Crystal & Symmetry & System & Functional & Remark & Result & experimental value \\
\hline
MoSeTe & #8 & nanosheet, N = 2 layers & PBE+D3(BJ) & - & average distance from each atom to its closest neighbor 2.592 Å; vertical distance between the top and bottom atoms 10.23 Å; avg. interlayer spacing 6.561 Å & - \\
bcc chromium metal(110) slab & - & slab thickness = 16.1 Å & GGA-PBE & doubtful & specific surface energy 3.25 J/m^2 & Cr (bcc, Im-3m): mean surface energy = 2.2 J/m² \\
InGaAl2N4 & Pm & - & GGA-PBE & - & average volume per atom 12.2 Å3/atom & - \\
AgY(110) slab & #221 & slab thickness = 10.1 Å & GGA-PBEsol & - & specific surface energy 1.12 J/m^2 & - \\
ScRuGe & P-62m & (10-10) surface, 17.8 Å film & DFT-LDA & - & work function 4.18 eV & - \\
ordered Sn$_{0.25}$Si$_{0.75}$(11$\bar{2}$0) slab & #160 & 6.1 Å slab, dangling bonds saturated with H & HSEsol & - & IP 5.25 eV & - \\
potassium bismuthate & #167 & - & GGA-PBEsol & - & formation energy from the elements -1.18 eV atom⁻¹ & - \\
ZrSSe & #187 & neutral selenium on the sulfur site, supercell of 24 atoms & DFT-LDA & - & near-Fermi-level density of states (DOS, window half-width ≈ 0.4 eV) 0.295 states/eV per atom & - \\
Hf$_2$CSi & #44 & oxygen incorporated on the carbon sublattice, 1 of 8 replaced & r²SCAN & - & near-Fermi-level density of states (DOS, window half-width ≈ 0.4 eV) 0.548 states/eV per atom & - \\
carbon & #166 & nanosheet, N = 2 layers & PBE+D2 & - & calculated band gap 0.00 eV & C (graphene, P6/mmm): band gap = 0.0 eV (monolayer) \\
tetragonal germania(100) slab & - & slab thickness = 8.9 Å & PBE+D3(BJ) & - & calculated E$_g$^dir 2.199 eV & bulk GeO2 (rutile, P42/mnm): band gap = 4.6 eV \\
hcp yttrium & - & - & r²SCAN & - & near-Fermi-level density of states (DOS, window half-width ≈ 0.2 eV) 1.873 states/eV per atom; ⟨v$_F$⟩ 2.808 10⁵ m/s & - \\
AgSn$_2$(110) slab & #139 & slab thickness = 4.6 Å & GGA-PBE & - & specific surface energy 0.34 J/m^2 & - \\
CoPdAs(001) slab & #62 & slab thickness = 10.4 Å & GGA-PBE & - & average distance from each atom to its closest neighbor 2.394 Å; slab thickness between the outermost nuclei 8.850 Å; separation of the closest pair of atoms 2.279 Å & - \\
CuPt-ordered In$_{0.5}$Ga$_{0.5}$Sb(11$\bar{2}$0) slab & - & slab thickness = 4.5 Å & HSE & - & IP 5.24 eV & - \\
Ge3Si3N8 & R3 & O substituting for N (next to 3 Si), 1 in 16 & GGA-PBEsol & - & calculated max. energy gap near E$_F$ 2.421 eV; calculated energy of the lowest unoccupied state relative to the highest occupied state 0.000 eV & - \\